When LiSr2IO6 in Fm-3m is calculated with r2SCAN shifted to the HSE06 gap, the direct absorption onset at α = 10 μm⁻¹ is 5.86 eV, the α_dir(589 nm) is 0.00 per μm and the ideal solar conversion efficiency of a 0.5 micron thick PV cell without phonon-assisted absorption is 0.0 %. When K3ReCl2F6 in C2/m is calculated with r2SCAN shifted to the HSE06 gap, the direct absorption onset at α = 10 μm⁻¹ is 2.03 eV and the ideal solar conversion efficiency of a 0.5 micron thick PV cell without phonon-assisted absorption is 6.2 %. We ran r2SCAN shifted to the HSE06 gap on Ba2IrTaO6 in Fm-3m and found that its direct absorption onset at α = 10 μm⁻¹ is 4.67 eV, its α_dir(589 nm) is 0.00 per μm and its ideal solar conversion efficiency of a 0.5 micron thick PV cell without phonon-assisted absorption is 0.6 %. When La3YO6 in Ia-3 is calculated with r2SCAN shifted to the HSE06 gap, the direct absorption onset at α = 10 μm⁻¹ is 5.65 eV, the α_dir(589 nm) is 0.00 per μm and the ideal solar conversion efficiency of a 0.5 micron thick PV cell without phonon-assisted absorption is 0.0 %. We ran r2SCAN shifted to the HSE06 gap on Cs2NaSmF6 in Fm-3m and found that its direct absorption onset at α = 10 μm⁻¹ is 9.90 eV, its α_dir(589 nm) is 0.00 per μm and its ideal solar conversion efficiency of a 0.5 micron thick PV cell without phonon-assisted absorption is 0.0 %. When Fr2KMoF6 in Fm-3m is calculated with r2SCAN+U shifted to the HSE06 gap, the direct absorption onset at α = 10 μm⁻¹ is 8.11 eV, the α_dir(589 nm) is 0.00 per μm and the ideal solar conversion efficiency of a 0.5 micron thick PV cell without phonon-assisted absorption is 0.0 %. When BeTe in F-43m is calculated with r2SCAN shifted to the HSE06 gap, the direct absorption onset at α = 10 μm⁻¹ is 4.55 eV, the α_dir(589 nm) is 0.00 per μm and the ideal solar conversion efficiency of a 0.5 micron thick PV cell without phonon-assisted absorption is 0.0 %. We ran r2SCAN shifted to the HSE06 gap on Sr6PbO8 in Fm-3m and found that its direct absorption onset at α = 10 μm⁻¹ is 4.16 eV, its α_dir(589 nm) is 0.00 per μm and its ideal solar conversion efficiency of a 0.5 micron thick PV cell without phonon-assisted absorption is 3.1 %.